Calculated properties

Calculations on C13H15ClN2O6 [P2_1] with r²SCAN+rVV10 yield a computed Eg^dir of 2.17 eV. With HSE06, we obtain for PdRaTeO6 [P312] a computed Eg^dir of 3.28 eV, a computed band gap with SOC of 3.21 eV and a computed minimum vertical band gap in the presence of SOC of 3.21 eV. Calculations on Cs6PoO6 [R-3] with HSE06 yield a computed Eg^dir of 2.68 eV, a computed band gap with SOC of 2.70 eV and a computed minimum vertical band gap in the presence of SOC of 2.70 eV. Calculations on CoSbP [P2_1/c] with HSE06 yield a computed Eg^dir of 0.91 eV, a computed band gap with SOC of 0.28 eV and a computed minimum vertical band gap in the presence of SOC of 0.92 eV. With r2SCAN, we obtain for KRbSb2O4 [C2] a computed Eg^dir of 2.45 eV and a computed band gap with SOC of 2.45 eV. With HSE06, we obtain for YCaCsBr6 [P-31c] a computed Eg^dir of 5.91 eV, a computed band gap with SOC of 5.76 eV and a computed minimum vertical band gap in the presence of SOC of 5.83 eV. Calculations on NaK2SbF6 [P2_1/c] with HSE06 yield a computed Eg^dir of 5.50 eV, a computed band gap with SOC of 5.31 eV and a computed minimum vertical band gap in the presence of SOC of 5.37 eV. Calculations on Rb5SbO4F2 [Amm2] with r2SCAN yield a computed Eg^dir of 3.53 eV and a computed band gap with SOC of 3.53 eV. Calculations on KRb2H3 [Immm] with HSE06 yield a computed Eg^dir of 4.05 eV and a computed band gap with SOC of 4.05 eV. With HSE06, we obtain for Na3RuH7 [P42/mnm] a computed Eg^dir of 4.00 eV and a computed band gap with SOC of 3.97 eV. Calculations on Mg3K2F8 [C2/m] with HSE06 yield a computed Eg^dir of 8.84 eV and a computed band gap with SOC of 8.71 eV. With HSE06, we obtain for LuAlO3 [I4/mcm] a computed Eg^dir of 5.68 eV and a computed band gap with SOC of 5.64 eV.